DFT results

Within PET-OMat-S (machine-learned potential), MoAu4 (C2/m) (+1% biaxial strain in the (010) plane) is found to have a V/N of 18 Å^3/atom. tetragonal Ti2ZrTaO8 (P422) was studied in mTASK, where its 589 nm reflectivity equals 14.70 %, its n at 589 nm equals 2.241, its 589 nm extinction coefficient equals 0.075, its n at 193 nm equals 2.847 and its 193 nm extinction coefficient equals 0.834. triclinic C22H10Cl4N2 (P-1) was studied in rVV10 (remark: doubtful), where its directional harmonic mean hole mass ⟨1/m_h*⟩⁻¹ equals 2.652 mₑ. Within PET-OMat-S (machine-learned potential), trigonal In5ScB2N8 (P3m1) is found to have an E_form of 0.0 eV atom⁻¹. rhombohedral ZnAs2Te (R3m) was studied in BEEF-vdW, where its E_form equals -0.1 eV atom⁻¹. Within DFT (PBEsol), tetragonal Pt5W (P4/mmm) is found to have an E_form of -0.2 eV atom⁻¹. Within HSE06+D3, orthorhombic SbN2F5 (Immm) is found to have a calculated smallest valence-to-conduction band gap at the same k-point of 6.572 eV. Within DFT (PBEsol), LaPtO4 (P-1) is found to have a density of 7.822 g/cm^3, an average nearest-neighbor distance ⟨d_NN⟩ of 1.847 angstrom, a lattice parameter a of 3.986 angstrom, a b lattice parameter of 4.100 angstrom, a cell parameter along the c axis of 5.923 angstrom and a mean distance between the platinum site and the 4 closest atoms of 1.941 angstrom. orthorhombic WCrN2 (Pmm2) was studied in AM05, where its DOS near E_F (about ±0.2 eV) equals 0.632 states/eV per atom and its average v_F equals 3.314 10⁵ m/s. Within non-SCC DFTB (tight binding), monoclinic silicon(IV) oxide (Cc) (+1.5% biaxial strain in the (001) plane) is found to have a ΔE vs. the undeformed cell of 1.365 meV per atom and an average in-plane stress (tensile positive) of 1.023 GPa. Within r2SCAN+D4, thiourea (thiocarbamide) (Pnma) (at 8 GPa) (remark: doubtful) is found to have a directional harmonic mean hole mass ⟨1/m_h*⟩⁻¹ of 0.974 mₑ. cubic Cu3Ta (Fm-3m) was studied in DFT (PBEsol), where its V/N equals 13 Å^3/atom.